Computed values

1. N₂SbTe₂ (P1̄, triclinic), neutral V_Sb center, 35-atom cell: rVV10 electronic DOS in a window of about ±0.4 eV centered on the Fermi energy 0.294 states/eV per atom
2. YAgOSe (R-3m): TASK average electron effective mass 0.49 m_0
3. B₂Ba₂CdO₆ (C2/m, monoclinic), (100) face, 8.5 Å film: HSE03 ionization potential (IP) 5.0 eV
4. BaAgSi (P213), (001) surface, 10.2 Å film: PBEsol computed energy gap 0.0 eV
5. Ag₃Al₂Zn₄ (C2/m, monoclinic), neutral V_Ag center (next to 2 Ag, 3 Al and 7 Zn), 36-atom cell: HSE06 electronic DOS in a window of about ±0.4 eV centered on the Fermi energy 0.265 states/eV per atom
6. ordered Ge₀.₅Si₅.₅C (Cm, monoclinic), neutral V_C center (site 1 of 2), 28-atom cell: r²SCAN (remark: doubtful: a label or description may not fit the structure that was computed) electronic DOS in a window of about ±0.4 eV centered on the Fermi energy 0.132 states/eV per atom
7. MgMoZr₂ (P4/mmm, tetragonal), (110) face, 4.8 Å film: PBEsol electronic DOS in a window of about ±0.2 eV centered on the Fermi energy 1.051 states/eV per atom
8. NiRu₄Y₅ (P4/mmm, tetragonal): HSE06 electronic DOS in a window of about ±0.2 eV centered on the Fermi energy 0.388 states/eV per atom